DFT results

ZrTl6 in Fm-3m, on the lattice of ZrIn6 | DFT (LDA) (remark: doubtful) | density of states N(E) averaged over approximately E_F ± 0.2 eV: 0.424 states/eV per atom
Sc5GeSeS4 in C2/m, no. 12, +1.2% biaxial strain in the (010) plane | DFT (LDA) | density of states N(E) averaged over approximately E_F ± 0.4 eV: 0.235 states/eV per atom
TiNbGaC in P-6m2, no. 187 | HSEsol | mean atomic volume: 14 A^3/atom
Cd3SnS2Se2 in Pmm2, no. 25, on the lattice of Pb3SnS2Se2 | DFT-HSE06 | computed energy gap: 0.0 eV
Hf2PtSe3Te3 in Cm, no. 8, +1.6% uniaxial strain along [100] | HSE12 | computed energy gap: 0.9 eV
MoP2 in C2/m, no. 12 | r2SCAN+SOC | mean atomic volume: 15 A^3/atom
RuNi2Cu3 in Pm, no. 6, +1% biaxial strain in the (010) plane | HSEsol | computed energy gap: 0.0 eV
MgCo2B2 in I4/mmm, no. 139 | DFT-PBEsol | computed energy gap: 0.0 eV
V2CoNi2Si4 in P3m1, no. 156 | DFT-r2SCAN | computed energy gap: 0.0 eV
TaPdTe4 in Cm, no. 8 | r2SCAN+rVV10 | mean atomic volume: 27 A^3/atom
SrLi2Se2 in C2/c, no. 15 | WC | computed lowest direct band-gap energy E_dir: 2.573 eV
C20H8S2 in P21/c, no. 14 | rVV10 | heat of formation: 0.0 eV/atom
C4N5Se3 in P-1, no. 2, on the lattice of C4N5S3 | optPBE-vdW | computed energy gap: 0.0 eV
TiVCrN3 in P3m1, no. 156 | SCAN | density of states N(E) averaged over approximately E_F ± 0.2 eV: 0.434 states/eV per atom | spin polarization near the Fermi level: 30.73 % | largest local magnetic moment (spin contribution): 2.699 Bohr magnetons
PtCo3Ni in R3m, no. 160 | EAM (force field) | elastic tensor component C44: 53.80 GPa | Poisson's ratio (Hill): 0.356 | speed of sound (longitudinal, polycrystalline): 4.629 km s⁻¹ | polycrystalline shear wave velocity: 2.186 km s⁻¹ | elastic Debye temperature θ_D: 321.3 K
Co4Pt5Cd in P4/mmm, no. 123 | DFT-r2SCAN | computed energy gap: 0.0 eV